Calculated properties

r2SCAN meta-GGA predicts that eta-carbide-type Ti4Ni2O(111) (3 Ti termination above TiO3 and, on the other side, 3 Ni termination above 3 Ti) has an average surface energy of the two slab faces of 2.31 J/m² and an isotropic part of the mean tensile surface stress of 2.4 N/m.
r2SCAN meta-GGA gives a random alloy of Zr3Ge0.5As0.5 (P42/n, no. 86) an average first-neighbour Zr–Ge interatomic distance of 2.84 angstrom and an average first-neighbour Zr–As interatomic distance of 2.84 angstrom.
r2SCAN meta-GGA predicts that GdBe13(111) (Fm-3c, no. 226) (half a plane of Be termination above half a plane of Be, half a plane of Be and 3 Be) has a Δz of surface Be (positive away from the slab center) of -0.14 angstrom.
r2SCAN with HSE06 band edges gives K on Ba's site in Ba2YTaO6 (I4/m) a number of unpaired electrons per defect of charge +1 of 0.00, a number of unpaired electrons per defect of charge 0 of 1 and a number of unpaired electrons per defect of charge -1 of 0.00.
r2SCAN meta-GGA predicts that a dilute Al solute in NbVP (Pnma, no. 62) (remark: it replaces P; with a chemical potential of -2.75 eV for the replaced atom) has a ΔH_sol (elemental solute reference) of -0.71 eV.
r2SCAN meta-GGA predicts that ScGa2(011) (Imma, no. 74) (ScGa termination above Ga) has a WF of 3.6 eV.
r2SCAN with HSE06 band edges predicts that Ga on Si's site in Ga2Si2O7 (P21/c) (in the growth that favours it most) (remark: further charges may be stable) has an E_f(q = +2, EF = E_VBM) of 1.92 eV, an E_f(q = +1, EF = E_VBM) of 2.33 eV, an E_f(q = 0, EF = E_VBM) of 2.62 eV and an E_f(q = -1, EF = E_VBM) of 4.24 eV.
r2SCAN+rVV10 with HSE06 band edges predicts that a Bi vacancy (V_Bi) in Bi2O2(TeO3) (Aem2, no. 39) (multiplicity 4, Wyckoff letter c, fractional position 0.38, 0.25, 0.48) (remark: further charges may be stable) has a ZPL of the conduction-band-to-defect transition (initial charge state +1) of 1.91 eV, a Franck–Condon shift for electron capture at charge +1 of 1.64 eV, an average phonon energy for electron capture in charge state +1 of 74 meV and a classical CC-diagram barrier to nonradiative electron trapping by a defect of charge +1 of 0.01 eV.